amorphous TiSi2O6, one Xe atom, at one cell's bottleneck, in a ring of 4 Ti, 4 Si and 8 O atoms, centred 1.75 Å from the nearest atom of the undisturbed glass, closest contact Xe to O 2.91 Å / r2SCAN+rVV10 (remark: not checked against measurements; a learned potential made the glass; bonds of the glass change) / barrier to permeation (highest point of the easiest path through the glass, relative to the free gas) 2.71 eV / barrier to diffusion (highest point of the easiest path through the glass, relative to the lowest site) 2.96 eV / zero-point correction to the barrier to permeation 0.02 eV
solid Hf(C6H10NO2)2(OtBu)2 (C6H10NO2 has SMILES CC([O-])=CC(=O)N(C)C), molecular crystal, space group C2/c, 2 formula units per primitive cell, hypothetical packing copied from the Ti analogue / r2SCAN+rVV10//rev-vdW-DF2 (remark: the same calculation in rev-vdW-DF2 missed its lab check on differences between like compounds; melting and decomposition are ignored; a very soft mode may overstate the entropy and pressure) / log10 of the vapor pressure in Pa (25 °C) -6.4 / log10 of the vapor pressure in Pa (75 °C) -2.3 / log10 of the vapor pressure in Pa (125 °C) 0.7 / log10 of the vapor pressure in Pa (175 °C) 3.0 / sublimation temperature at a vapor pressure of 1 Torr 428 K
conversion of surface-bound N$_{2}$O to surface-bound NO and one N adatom on Mo(110) with acac preadsorbed at an areal density of 2.3 nm⁻², 1.75 nm² cell, acac: acetylacetonate / harmonic transition-state theory on r2SCAN+rVV10//rev-vdW-DF2 (remark: the same calculation in rev-vdW-DF2 missed its lab check on clean surfaces' barriers; the layer has a lower arrangement that the search missed; the barrier may be too high, as the path starts above the reactants' lowest state; the layer rearranges into a higher form than its reference, and a lower one may exist) / log10 of the backward rate constant in s⁻¹ (300 °C, per site at unit coverages) -13.1 / log10 of the reaction probability per collision from the gas (300 °C, if the layer doesn't block it) 0.0
gallium zinc oxide (amorphous, 5 Ga per 1 Zn), 11 O atoms (those within 4 Å of the defect) at an O vacancy (charge 0; the missing O was bonded to 3 Ga; nearest metals Ga at 1.4 Å, Ga at 1.6 Å, Ga at 2.0 Å, Ga at 2.8 Å and Zn at 3.1 Å) / r²SCAN (remark: not checked against measurements; a learned potential made the glass) / mean initial-state O 1s binding-energy shift (relative to the same atoms without the defect) 0.04 eV
monoclinic gallium oxide, substitutional fluorine impurity at the oxygen site adjacent to a substitutional zinc impurity at the gallium site, charge +1, spin 1/2, on the Ga site with 4 O at a mean 1.84 Å and the O site with 3 Ga at a mean 1.91 Å, about C1 symmetry, nucleus: Ga with 6 O at 1.92 to 2.07 Å, 2.03 Å from the atom with the most spin / HSE (remark: the isotropic part lacks core polarization) / isotropic ⁶⁹Ga hyperfine coupling a -46.0 MHz / axial ⁶⁹Ga hyperfine coupling b (A∥ = a + 2b) -0.13 MHz
indium gallium oxide (amorphous, 2 In per 1 Ga), O atom (bonded to 1 In and 2 Ga; 3.38 Å from the defect) at an O vacancy holding two H (charge +2; as one H on metal and a hydroxyl; the missing O was bonded to 2 In and 1 Ga; nearest metals Ga at 1.9 Å, In at 2.2 Å, In at 2.2 Å, In at 3.4 Å and In at 3.7 Å) / r²SCAN (remark: such values missed their lab check; a learned potential made the glass) / quadrupole coupling C_Q of ¹⁷O 4.25 MHz / field-gradient asymmetry η 0.53
Si self-diffusion along the Σ19 (331)[1-10] symmetric tilt grain boundary in diamond-cubic Si, with charge 0 / GGA-PBEsol (remark: not checked against measurements) / migration barrier of the Si self-interstitial (along [11-6]) 1.31 eV
cubic cadmium telluride, substitutional palladium impurity at the cadmium site, total spin moment of 3 μB in the +1 charge state and 2 μB in the 0 charge state / r²SCAN (remark: such barriers missed their lab check, and real ones can be far lower) / Marcus capture barrier (electron capture at charge +1) 1.27 eV / classical capture barrier from the configuration-coordinate curves (hole capture at charge 0) 0.00 eV / Marcus capture barrier (hole capture at charge 0) 0.00 eV
crystalline LiF (Fm-3m), etch reaction LiF(s) + 2 PEt3(g) → LiF(PEt3)2(g) / r2SCAN+rVV10 / overall reaction energy per atom removed 1.53 eV
EtSH adsorbed on Pt(111), with a quarter layer of O in fcc hollows (2×2), adsorbed without dissociation, 0.94/nm² / vdW-DF2 (remark: not checked against measurements) / adsorption energy (negative if bound) -1.02 eV
gallium zinc oxide (amorphous, 1 Ga per 1 Zn), O atom (bonded to 1 Ga and 2 Zn; to 2 Ga and 1 Zn without the defect; 3.76 Å from the defect) at interstitial H (charge -1; as a hydroxyl; nearest metals Ga at 2.4 Å, Ga at 2.6 Å, Zn at 2.7 Å, Ga at 2.8 Å and Ga at 2.8 Å) / r²SCAN (remark: not checked against measurements; a learned potential made the glass; metals trap two of the electrons; without the cell's charged background, about 0.2 eV higher per unit of positive charge; with the core hole its sign may differ) / initial-state O 1s binding-energy shift (relative to its element's mean in the defect-free film) -0.73 eV / initial-state O 1s binding-energy shift (relative to the same atom without the defect) -0.79 eV
protolytic elimination of CH$_{4}$ from Ti(CH$_{3}$)Cl$_{3}$ + HI to form TiCl$_{3}$I in the gas phase / ωB97M-V//ωB97X-D3(BJ) (remark: this method missed its lab check on transition metals' reaction enthalpies) / reaction enthalpy at 298 K -133.1 kJ/mol / Gibbs energy of reaction at 100 °C and 1 bar -127.7 kJ/mol / Gibbs energy of reaction at 200 °C and 1 bar -125.5 kJ/mol / Gibbs energy of reaction at 300 °C and 1 bar -123.0 kJ/mol / Gibbs energy of reaction at 400 °C and 1 bar -120.3 kJ/mol
indium gallium oxide (amorphous, 1 In per 5 Ga), O atom (bonded to 3 Ga; 3.00 Å from the defect) at an O vacancy holding two H (charge +2; as one H on metal and a hydroxyl; the missing O was bonded to 3 Ga; nearest metals Ga at 1.9 Å, Ga at 2.2 Å, Ga at 2.3 Å, In at 3.5 Å and Ga at 3.7 Å) / r²SCAN (remark: such values missed their lab check; a learned potential made the glass) / quadrupole coupling C_Q of ¹⁷O 6.33 MHz / field-gradient asymmetry η 0.57
WN (Pm-3m), Sc migration by the interstitial mechanism / PBEsol on r2SCAN geometries (remark: not checked against measurements; a structure wasn't relaxed in its final electronic state; a lower path may be missing) / migration barrier (in all three dimensions) 7.37 eV / solution energy at the highest saddle (against bulk Sc) 4.56 eV
HCOO/Ru(0001) precovered with hfac at a density of 1.3 nm⁻², 1.59 nm² cell, hfac: hexafluoroacetylacetonate / rev-vdW-DF2 (remark: this method missed its lab check on clean surfaces; the clean surface's cell may differ in width) / change in adsorption energy from the clean surface (positive if weaker) -0.12 eV
wurtzite AlN alloyed with Li and Ta at 8.33% and 8.33% of the cation sites, respectively, 0 GPa, one Al$_{40}$Li$_{4}$Ta$_{4}$N$_{48}$ quasirandom supercell, spatially uniform +P to −P switching through P6_3/mmc / r2SCAN+rVV10 (remark: not checked against measurements) / switching barrier 79.8 meV per formula unit / energy of the reversed state relative to the start, with the dopants left in place -7.9 meV per formula unit / spontaneous polarization (half the charge switched along c) 119.3 μC/cm²
C atom in an interstitial position near the boundary between nitrided SiO$_{2}$ and 4H-SiC polar faces, 5.6 Å into the amorphous SiO2 from interface 2, the C face, (000-1), of 4H-SiC against nitrided SiO2, bonded to 2 O + 1 Si at charge +2, bonded to 1 O + 2 Si at charge -2, Fermi level at the VBM of 4H-SiC, against graphite / r²SCAN (remark: one site in one model; includes a wider rearrangement of the stack; its rebonding leaves an atom further out short of a bond; involves a charge that breaks a bond of the interface's own; the defect moves or rebonds away from this site; not converged with the cell's size; not checked against measurements) / formation energy (charge -1) 6.25 eV
amorphous In-Ga oxide (In:Ga = 3:1), O atom (bonded to 2 In and 1 Ga; 3.17 Å from the defect) at interstitial H (charge -1; as H on metal; nearest metals In at 1.8 Å, In at 2.1 Å, In at 2.8 Å, In at 2.9 Å and In at 3.5 Å) / r²SCAN (remark: not checked against measurements; a learned potential made the glass; usually not the lowest form at this charge; without the cell's charged background, about 0.2 eV higher per unit of positive charge; with the core hole its sign may differ) / initial-state O 1s binding-energy shift (relative to its element's mean in the defect-free film) -0.06 eV / initial-state O 1s binding-energy shift (relative to the same atom without the defect) -0.17 eV
HZO (No. 7), substitutional yttrium impurity at the zirconium site, polar orthorhombic phase, Hf and Zr in alternate (001) planes, charge +1, spin 1, about C1 symmetry, nucleus: O with 2 Hf at 2.08 to 2.13 Å, 1 Zr at 2.20 Å and 1 Y at 3.04 Å, 4.61 Å from the atom with the most spin / r2SCAN on HSE06 geometries (remark: a lower, rearranged state exists) / quadrupole coupling eQVzz/h of ¹⁷O 0.72 MHz / net spin on the atom (in its Voronoi cell) 0.064 electrons
gallium zinc oxide (amorphous, 1 Ga per 2 Zn), H atom (of a hydroxyl; nearest O at 1.038 and 1.42 Å; its O has Zn at 1.92 Å (which has 4 O), Zn at 2.01 Å (4 O), Zn at 2.09 Å (5 O)) at interstitial H (charge -1; as a hydroxyl; nearest metals Zn at 2.2 Å, Zn at 2.4 Å, Zn at 2.4 Å, Zn at 2.5 Å and Zn at 2.6 Å) / HSE06 on r2SCAN geometries (remark: such values missed their lab check, which had only other elements; a learned potential made the glass; metals trap two of the electrons, and in HSE06 such forms are almost never as stable as charge +1; includes a lasting rearrangement of the glass) / quadrupole coupling C_Q of ²H 0.118 MHz / field-gradient asymmetry η 0.18
amorphous In$_{2}$O$_{3}$, 13 O atoms (those within 4 Å of the defect) at an O vacancy holding one H (charge +1; as H on metal; the missing O was bonded to 3 In; nearest metals In at 2.1 Å, In at 2.2 Å, In at 2.3 Å, In at 3.1 Å and In at 3.2 Å) / r²SCAN (remark: not checked against measurements; a learned potential made the glass; without the cell's charged background, about 0.2 eV higher per unit of positive charge) / mean initial-state O 1s binding-energy shift (relative to the same atoms without the defect) 0.10 eV
monoclinic hafnium oxide (No. 14), substitutional sulfur impurity at the oxygen site adjacent to a substitutional scandium impurity at the hafnium site, charge 0, spin 1/2, on the O site with 3 Hf at a mean 2.08 Å, about C1 symmetry, nucleus: O with 4 Hf at 2.15 to 2.26 Å, 2.84 Å from the atom with the most spin / r2SCAN on HSE06 geometries (remark: this charge is never the stable one; in a test radical the isotropic part was over 25% off the all-electron value) / isotropic ¹⁷O hyperfine coupling a -18.6 MHz / axial ¹⁷O hyperfine coupling b (A∥ = a + 2b) -7.56 MHz
the reaction Al(CH3)* → Al* + CH3* on Al-terminated Al3Ti(110) precovered with 5.7 Al(CH3) per nm², 1.4 nm² cell / harmonic transition-state theory on RPBE//rev-vdW-DF2 (remark: the layer rearranges into a lower form than its reference; the layer has a lower arrangement that the search missed; the barrier may be too high, as the path starts above the reactants' lowest state; the saddle has no imaginary mode on a rigid slab; the search may have missed a lower arrangement of the layer) / log10 of the backward rate constant in s⁻¹ (300 °C, per site at unit coverages) 7.2
Al-doped InP (F-43m, 6.25% of In sites substituted, 1.2×10²¹ cm⁻³), without spin-orbit coupling, r2SCAN+rVV10 cell size and shape kept as before doping, periodically spaced neutral dopants / r²SCAN (remark: the same calculation in HSE06 missed its lab check) / computed change in the band gap on doping (between the host-like band edges) 0.064 eV